{"compound": "hexagonal CaLaRh4Sn2", "space_group": "P-6m2", "method": "r²SCAN", "density of states at the Fermi level with spin-orbit coupling [per eV per atom]": 0.58}
{"compound": "hexagonal GdAuIn", "space_group": "P-62m", "method": "r²SCAN", "density of states at the Fermi level with spin-orbit coupling [per eV per atom]": 0.36}
{"compound": "cubic Ag3Sn", "space_group": "Pm-3m", "method": "r²SCAN", "density of states at the Fermi level with spin-orbit coupling [per eV per atom]": 0.30}
{"compound": "TiTaFe2", "space_group": "P4/mmm", "method": "r²SCAN", "density of states at the Fermi level with spin-orbit coupling [per eV per atom]": 0.56, "cohesive energy with SOC [eV atom⁻¹]": 5.49}
{"compound": "rhombohedral La8GeSb3Te4", "space_group": "R-3m", "method": "r2SCAN+rVV10", "density of states at the Fermi level with spin-orbit coupling [per eV per atom]": 0.42}
{"compound": "orthorhombic ScCoSn2", "space_group": "Cmcm", "method": "r²SCAN", "density of states at the Fermi level with spin-orbit coupling [per eV per atom]": 0.39}
{"compound": "monoclinic Ba6Pt3Sb", "space_group": "P2_1/m", "method": "r²SCAN", "density of states at the Fermi level with spin-orbit coupling [per eV per atom]": 0.51}
{"compound": "Pr3TiSb5", "space_group": "P63/mcm", "method": "r2SCAN+rVV10", "density of states at the Fermi level with spin-orbit coupling [per eV per atom]": 0.35}
{"compound": "orthorhombic La2NiIrZn4", "space_group": "Amm2", "method": "r²SCAN", "density of states at the Fermi level with spin-orbit coupling [per eV per atom]": 0.47, "cohesive energy with SOC [eV atom⁻¹]": 3.54}
{"compound": "Ag3IrCl7", "space_group": "Cm", "method": "r2SCAN+rVV10", "density of states at the Fermi level with spin-orbit coupling [per eV per atom]": 0.52}
{"compound": "tetragonal BaCuTe2", "space_group": "I-4m2", "method": "r2SCAN+rVV10", "density of states at the Fermi level with spin-orbit coupling [per eV per atom]": 0.50}
{"compound": "La2IrGa3", "space_group": "Cm", "method": "r²SCAN", "density of states at the Fermi level with spin-orbit coupling [per eV per atom]": 0.59}
{"compound": "orthorhombic FeSbSe", "space_group": "Pmn2_1", "method": "r²SCAN", "density of states at the Fermi level with spin-orbit coupling [per eV per atom]": 0.06}
{"compound": "tetragonal Mg2PtAg", "space_group": "P4/mmm", "method": "r²SCAN", "density of states at the Fermi level with spin-orbit coupling [per eV per atom]": 0.36}
{"compound": "orthorhombic Ti4BiN", "space_group": "Cmcm", "method": "r²SCAN", "density of states at the Fermi level with spin-orbit coupling [per eV per atom]": 0.39}
{"compound": "tetragonal ScCo4Sn4Ge2", "space_group": "I-42m", "method": "r²SCAN", "density of states at the Fermi level with spin-orbit coupling [per eV per atom]": 0.44}
{"compound": "tetragonal Hf2Ni2Sn", "space_group": "P4_2/mnm", "method": "r²SCAN", "density of states at the Fermi level with spin-orbit coupling [per eV per atom]": 0.42}
{"compound": "HfVSe4", "space_group": "P2/m", "method": "r2SCAN+rVV10", "density of states at the Fermi level with spin-orbit coupling [per eV per atom]": 0.24}
{"compound": "tetragonal Ta2Ru3", "space_group": "I4/mmm", "method": "r²SCAN", "density of states at the Fermi level with spin-orbit coupling [per eV per atom]": 0.50, "cohesive energy with SOC [eV atom⁻¹]": 6.98}
{"compound": "hexagonal Nb4SnB2S", "space_group": "P-6m2", "method": "r²SCAN", "density of states at the Fermi level with spin-orbit coupling [per eV per atom]": 0.37}
{"compound": "orthorhombic NbCoPt2", "space_group": "Pmmn", "method": "r²SCAN", "density of states at the Fermi level with spin-orbit coupling [per eV per atom]": 0.44, "cohesive energy with SOC [eV atom⁻¹]": 5.91}
{"compound": "hexagonal Au6Ga2Al", "space_group": "P-62m", "method": "r²SCAN", "density of states at the Fermi level with spin-orbit coupling [per eV per atom]": 0.29}
{"compound": "Fe2Pd8Au", "space_group": "Immm", "method": "r²SCAN", "density of states at the Fermi level with spin-orbit coupling [per eV per atom]": 0.49}
{"compound": "tetragonal MgAu2Zn4", "space_group": "P4_2/mnm", "method": "r²SCAN", "density of states at the Fermi level with spin-orbit coupling [per eV per atom]": 0.23}
{"compound": "triclinic MnNi4Pt7", "space_group": "P-1", "method": "r²SCAN", "density of states at the Fermi level with spin-orbit coupling [per eV per atom]": 0.91, "cohesive energy with SOC [eV atom⁻¹]": 4.98}
{"compound": "cubic ScPdCuSn", "space_group": "F-43m", "method": "r²SCAN", "density of states at the Fermi level with spin-orbit coupling [per eV per atom]": 0.35}
{"compound": "orthorhombic CoSc2IrO8", "space_group": "Cmmm", "method": "r2SCAN+U", "density of states at the Fermi level with spin-orbit coupling [per eV per atom]": 0.32}
{"compound": "monoclinic Ta6Nb3Ru", "space_group": "P2_1/m", "method": "r²SCAN", "density of states at the Fermi level with spin-orbit coupling [per eV per atom]": 1.09, "cohesive energy with SOC [eV atom⁻¹]": 7.15}
{"compound": "Sc6SnGe2Te3", "space_group": "C2/m", "method": "r²SCAN", "density of states at the Fermi level with spin-orbit coupling [per eV per atom]": 0.16}
{"compound": "LiPbNp2O8", "space_group": "C2/m", "method": "r²SCAN", "density of states at the Fermi level with spin-orbit coupling [per eV per atom]": 0.63}
{"compound": "Pd5Cu2Au", "space_group": "Immm", "method": "r²SCAN", "density of states at the Fermi level with spin-orbit coupling [per eV per atom]": 0.88}
{"compound": "tetragonal Sr4Au2O", "space_group": "I4/mmm", "method": "r²SCAN", "density of states at the Fermi level with spin-orbit coupling [per eV per atom]": 0.36}